DFT results

| crystal | symmetry | method | remark | result |
|---|---|---|---|---|
| Ca2MgIr2Al | Ibam | r²SCAN | - | elastic stiffness C11 115 GPa; elastic stiffness C12 55.7 GPa; elastic stiffness C13 40.9 GPa; elastic stiffness C22 105 GPa; elastic stiffness C23 57.3 GPa; elastic stiffness C33 116 GPa |
| ordered ZnSiAs$_{1.5}$P$_{0.5}$ | C2 | r²SCAN | - | elastic stiffness C11 149 GPa; elastic stiffness C12 57.5 GPa; elastic stiffness C13 37.8 GPa; elastic stiffness C22 129 GPa; elastic stiffness C23 55.8 GPa; elastic stiffness C33 149 GPa |
| C$_{14}$H$_{12}$O$_{2}$Se | C2/c | r2SCAN+rVV10 | - | elastic stiffness C46 -1.9 GPa |
| LaNiO2(O2) | P-1 | r2SCAN+U | - | elastic stiffness C45 -21.0 GPa; elastic stiffness C46 5.6 GPa; elastic stiffness C56 -7.7 GPa |
| La$_{4}$Ge$_{2}$Sb | I$\bar{4}$2d | r²SCAN | - | elastic stiffness C11 91.3 GPa; elastic stiffness C12 21.9 GPa; elastic stiffness C13 33.9 GPa; elastic stiffness C33 106 GPa; elastic stiffness C44 24.8 GPa; elastic stiffness C66 21.8 GPa |
| Pr$_{2}$MoB$_{2}$O$_{9}$ | P$\bar{1}$ | r²SCAN | - | elastic stiffness C45 -2.4 GPa; elastic stiffness C46 -11.3 GPa; elastic stiffness C56 7.7 GPa |
| lanthanum zinc silicide (La$_{2}$Zn$_{2}$Si) | C2/m | r²SCAN | - | elastic stiffness C46 -2.0 GPa |
| BaCr(PO$_{4}$)$_{2}$ | C2/m | r2SCAN+U | - | elastic stiffness C11 113 GPa; elastic stiffness C12 57.5 GPa; elastic stiffness C13 24.1 GPa; elastic stiffness C22 227 GPa; elastic stiffness C23 60.6 GPa; elastic stiffness C33 129 GPa |
| C$_{6}$H$_{18}$Cl$_{4}$N$_{2}$Pt | P2$_{1}$/c | r2SCAN+rVV10 | - | elastic stiffness C11 29.6 GPa; elastic stiffness C12 5.9 GPa; elastic stiffness C13 8.1 GPa; elastic stiffness C22 18.0 GPa; elastic stiffness C23 9.7 GPa; elastic stiffness C33 21.0 GPa |
| Y2Si4CN6 | P21/c | r²SCAN | - | elastic stiffness C46 1.0 GPa |
| BeAs2 | P21/c | r²SCAN | - | elastic stiffness C44 42.2 GPa; elastic stiffness C55 59.5 GPa; elastic stiffness C66 56.7 GPa; elastic stiffness C15 -6.4 GPa; elastic stiffness C25 5.7 GPa; elastic stiffness C35 0.3 GPa |
| HfZr$_{2}$IrAu$_{2}$Al$_{3}$ | Amm2 | r²SCAN | - | elastic stiffness C44 68.7 GPa; elastic stiffness C55 101 GPa; elastic stiffness C66 102 GPa |
| BaPd$_{2}$SnBi intermetallic | P2$_{1}$/m | r2SCAN+rVV10 | - | elastic stiffness C11 120 GPa; elastic stiffness C12 61.4 GPa; elastic stiffness C13 58.8 GPa; elastic stiffness C22 109 GPa; elastic stiffness C23 56.6 GPa; elastic stiffness C33 103 GPa |
| tetragonal TiBe$_{12}$ | - | r²SCAN | - | elastic stiffness C11 370 GPa; elastic stiffness C12 -5.8 GPa; elastic stiffness C13 31.3 GPa; elastic stiffness C33 308 GPa; elastic stiffness C44 138 GPa; elastic stiffness C66 123 GPa |
| calcium lanthanum rhodium arsenide (CaLaRh$_{2}$As$_{2}$) | Imm2 | r²SCAN | - | elastic stiffness C11 138 GPa; elastic stiffness C12 63.4 GPa; elastic stiffness C13 92.2 GPa; elastic stiffness C22 137 GPa; elastic stiffness C23 94.2 GPa; elastic stiffness C33 178 GPa |
| NaYbP$_{2}$S$_{6}$ | P$\bar{1}$ | r²SCAN | - | elastic stiffness C45 -0.4 GPa; elastic stiffness C46 0.2 GPa; elastic stiffness C56 -2.5 GPa |
| silver nickel aluminum fluoride (AgNiAlF$_{6}$) | P$\bar{3}$1c | r2SCAN+U | - | elastic stiffness C11 127 GPa; elastic stiffness C12 70.4 GPa; elastic stiffness C13 44.2 GPa; elastic stiffness C33 58.3 GPa; elastic stiffness C44 16.0 GPa; elastic stiffness C15 5.8 GPa |
| thallium lead zirconium selenide (Tl$_{2}$PbZrSe$_{4}$) | C2/c | r2SCAN+rVV10 | - | elastic stiffness C46 11.9 GPa |
| CuMg$_{4}$Al$_{9}$Si$_{9}$O$_{36}$ | P2 | r²SCAN | - | elastic stiffness C44 43.4 GPa; elastic stiffness C55 62.9 GPa; elastic stiffness C66 51.7 GPa; elastic stiffness C15 1.0 GPa; elastic stiffness C25 -0.3 GPa; elastic stiffness C35 -7.5 GPa |
| lithium manganese titanium oxide (Li$_{4}$MnTiO$_{6}$) | C2 | r2SCAN+U | - | elastic stiffness C11 295 GPa; elastic stiffness C12 71.4 GPa; elastic stiffness C13 35.7 GPa; elastic stiffness C22 292 GPa; elastic stiffness C23 32.1 GPa; elastic stiffness C33 227 GPa |
| Co6CuP4 | P-6m2 | r²SCAN | - | elastic stiffness C11 384 GPa; elastic stiffness C12 155 GPa; elastic stiffness C13 163 GPa; elastic stiffness C33 318 GPa; elastic stiffness C44 91.0 GPa |
| Cr3Se3S | Cm | r²SCAN | - | elastic stiffness C46 -7.9 GPa |
| Ca3NiAl3Sn2 | P-62m | r²SCAN | - | elastic stiffness C11 107 GPa; elastic stiffness C12 34.7 GPa; elastic stiffness C13 38.5 GPa; elastic stiffness C33 111 GPa; elastic stiffness C44 58.7 GPa |
| bismuth rhodium oxide (Bi$_{5}$Rh$_{2}$O$_{12}$) | C2/m | r²SCAN | - | elastic stiffness C11 235 GPa; elastic stiffness C12 92.6 GPa; elastic stiffness C13 96.6 GPa; elastic stiffness C22 241 GPa; elastic stiffness C23 102 GPa; elastic stiffness C33 193 GPa |
| ordered TaGa$_{1.5}$Al$_{1.5}$ | P$\bar{4}$m2 | r²SCAN | - | elastic stiffness C11 270 GPa; elastic stiffness C12 116 GPa; elastic stiffness C13 59.1 GPa; elastic stiffness C33 301 GPa; elastic stiffness C44 102 GPa; elastic stiffness C66 145 GPa |
| NaSn(HPO$_{4}$)F | Pnma | r2SCAN+rVV10 | elastically unstable | elastic stiffness C44 8.1 GPa; elastic stiffness C55 28.3 GPa; elastic stiffness C66 -11.1 GPa |
| tungsten chromium silicide (WCrSi$_{4}$) | P4/mmm | r²SCAN | - | elastic stiffness C11 417 GPa; elastic stiffness C12 117 GPa; elastic stiffness C13 96.6 GPa; elastic stiffness C33 557 GPa; elastic stiffness C44 220 GPa; elastic stiffness C66 205 GPa |
| RhAl7 | Fm-3m | r²SCAN | - | elastic stiffness C11 221 GPa; elastic stiffness C12 69.7 GPa; elastic stiffness C44 31.2 GPa |
| Y3Ni2Al9 | Immm | r²SCAN | - | elastic stiffness C44 65.7 GPa; elastic stiffness C55 90.3 GPa; elastic stiffness C66 67.4 GPa |
| C$_{4}$H$_{4}$BrCsN$_{2}$O$_{3}$ | P2$_{1}$/c | r2SCAN+rVV10 | - | elastic stiffness C46 -1.7 GPa |
| Mg$_{3}$PdAu$_{2}$Ga$_{3}$ intermetallic | P$\bar{6}$2m | r²SCAN | - | elastic stiffness C11 159 GPa; elastic stiffness C12 78.7 GPa; elastic stiffness C13 74.5 GPa; elastic stiffness C33 86.5 GPa; elastic stiffness C44 43.1 GPa |
| ZrCuGe | Pnma | r²SCAN | - | elastic stiffness C11 237 GPa; elastic stiffness C12 102 GPa; elastic stiffness C13 83.3 GPa; elastic stiffness C22 234 GPa; elastic stiffness C23 124 GPa; elastic stiffness C33 222 GPa |